First-principles data

compound	symmetry	case	method	result
SiC	F-43m, no. 216	Co(i) diffusion, 3C, singly positive, unpaired electrons: 2	DFT-r2SCAN	migration barrier (in all three dimensions) 2.24 eV
Si-I	-	(N(i) + O(i)) complex	DFT-r2SCAN	metastable transition level above valence band (+1/0) 0.76 eV; metastable transition level above valence band (0/-1) 0.76 eV
Zr3CN2	P-3m1, no. 164	(10-11)-oriented surface, terminated by a half-occupied layer of N over Zr and C and, on the other side, terminated by a half-occupied layer of N over Zr and N	DFT-r2SCAN	mean surface energy 2.12 J/m²; mean tensile surface stress averaged over directions 1.0 N/m
Bi2MgTe4	R-3m, no. 166	-	r2SCAN+rVV10	layer electron affinity 3.94 eV; layer thickness between outermost nuclei 10.90 Å; layer strain when freed -0.3 %; layer spacing in the crystal 13.94 Å; shortest contact between layers 3.96 Å